Crystal	Symmetry	Case	Theory	Remark	Reduction in lattice thermal conductivity at room temperature [%]	300 K thermal resistivity rise due to defects [m K/kW]
zinc-blende InP	F-43m	K on In's site, charge -2, K relaxed off the site, no free-carrier scattering, 1e20 defects/cm³	r2SCAN + T-matrix and Boltzmann transport	this method missed its lab check on dopants that give free carriers; the defect's scattering is probably a little low	75	47
monoclinic Ga₂O₃	-	O-site C, 3-coordinated O site (two tetrahedral Ga neighbors), q = -1, 1 unpaired electron(s), free-carrier scattering excluded, 1e20 cm^-3, isotropic average	r2SCAN + T-matrix and Boltzmann transport	this method missed its lab check on dopants that give free carriers; the defect's scattering is probably a little low; leaves out scattering by the defect's spin or reorientation; probably a little high, from the phonon mesh	5.7	3.2
sphalerite TeZn	-	Te-site O, charge q = 0, with off-site relaxation of O, n_def = 1×10²⁰ cm⁻³	r2SCAN + T-matrix and Boltzmann transport	this method missed its lab check	56	69
beta-CSi	-	Si-site W, q = +1, 1 unpaired spin, defect density 1e20 cm⁻³, without phonon-carrier scattering	r2SCAN + T-matrix and Boltzmann transport	this method missed its lab check on dopants that give free carriers; the defect's scattering is probably a little low; leaves out scattering by the defect's spin or reorientation; the force constants are rough	70	4.7
diamond (C)	-	substitutional Y impurity, [defect] = 1×10²⁰ cm⁻³, q = +1, ignoring scattering from mobile carriers	r2SCAN + T-matrix and Boltzmann transport	this method missed its lab check on dopants that give free carriers; rough, as its electronic state depends on the k-points; rough, as a distortion around the defect is nearly unstable; its structure depends on the supercell's size	84	2.2
B4 OZn	-	Zn-site Au, charge state +1, off-center Au, free-carrier scattering neglected, defect concentration 1×10²⁰ cm⁻³, directionally averaged	r2SCAN + T-matrix and Boltzmann transport	this method missed its lab check on dopants that give free carriers; the defect's scattering is probably a little low; sensitive to a small gap between the defect's levels	46	17